an O vacancy with added 2 H near the interface of amorphous SiO2 on amorphous InGaZnO4, 3.3 Å into the amorphous InGaZnO4 from interface 1 by r2SCAN (remark: one site in one model; one charge is only metastable; the glass itself may hold the carrier; the passivant doesn't stay bonded at the defect; includes a wider rearrangement of the stack; an unsure charge correction; the same calculation in HSE06 missed its lab check) → trap energy ET − EV for the +4/+2 transition, with respect to the a-InGaZnO4 valence band 1.81 eV
amorphous phase of In-Ga-Zn-O with 1:1:4 cation stoichiometry, O atom (bonded to 1 In, 2 Ga and 1 Zn; to 1 In, 1 Ga and 1 Zn without the defect; 3.21 Å from the defect) at an O vacancy holding one H (charge -1; as H on metal; the missing O was bonded to 1 In and 3 Zn; nearest metals Ga at 1.5 Å, In at 1.8 Å, Zn at 2.5 Å, Zn at 2.6 Å and Zn at 3.3 Å) by r2SCAN (remark: not checked against measurements; a learned potential made the glass; metals trap two of the electrons, and in HSE06 such forms are almost never as stable as charge +1; without the cell's charged background, about 0.2 eV higher per unit of positive charge; with the core hole its sign may differ) → initial-state O 1s core-level binding energy shift relative to the O average in the defect-free film 0.09 eV, initial-state contribution to the O 1s binding energy shift, referenced to the same atom with no defect present 0.00 eV
amorphous HfO2 with 6.7 OH groups/nm², N atom (bonded to 2 C and Hf; one of 2 alike) of intact adsorbed Hf(NMe2)4, 0.84 nm⁻² coverage by r²SCAN ΔSCF on r²SCAN+rVV10 geometries (remark: its lab check passed, but had no case like this; one small patch, and a learned potential made the glass; at best metastable, as a reacted form is lower; a bond of the surface opens) → N 1s BE (vs. E_vac of the adsorbate-free surface, one-point calibration to experiment) 402.18 eV
the gas-phase protolysis CoCp(CO)2 + HI → CoI(CO)2 + CpH by transition-state theory with Eckart tunneling on ωB97M-V//ωB97X-D3(BJ) (remark: this method missed its lab check on rates; needs a change of spin, so may be far slower) → log10 reaction probability per collision (100 °C, triplet channel, high-pressure limit) -11.0, log10 reaction probability per collision (200 °C, triplet channel, high-pressure limit) -9.3, log10 reaction probability per collision (300 °C, triplet channel, high-pressure limit) -8.2, log10 reaction probability per collision (400 °C, triplet channel, high-pressure limit) -7.4